Calculated properties

compound  case  functional  remark  intrinsic coercive field from the path's steepest slope (forward) [MV/cm]  intrinsic coercive field from the path's steepest slope (backward) [MV/cm]
La-substituted wurtzite AlN (16.7% cation-site substitution)  (0001) film, +1% biaxial strain, Al40La8N48 SQS cell, homogeneous polarization switching via the h-BN-like structure  r2SCAN+rVV10  this method missed its lab check; real films switch at far lower fields  36.5  34.6
Pca2₁ HfO2 with 9.38% Ba on cation sites, compensated by vacancies on 4.69% of O sites  zero stress, one Hf29Ba3O61 SQS supercell, coherent switching path through the t-phase  r2SCAN+rVV10  this method missed its lab check; a more distorted form of the stress-free polar phase is lower; the tetragonal structure is no minimum here, so the path may pass by others; real films switch at far lower fields  34.9  18.2
Gd-substituted wurtzite Ga0.75Sc0.25N (8.33% cation-site substitution)  zero stress, single Ga32Sc12Gd4N48 SQS, homogeneous polarization switching via the nonpolar h-BN-like phase  LDA  the same calculation in r2SCAN+rVV10 missed its lab check; real films switch at far lower fields  20.7  20.2
wurtzite GaN with 41.7% Sc on the cation sublattice, the Sc atoms occupying only every other basal plane  zero stress, Ga28Sc20N48 supercell, homogeneous polarization switching via the layered hexagonal phase  PBEsol  the same calculation in r2SCAN+rVV10 missed its lab check; real films switch at far lower fields  17.0  17.0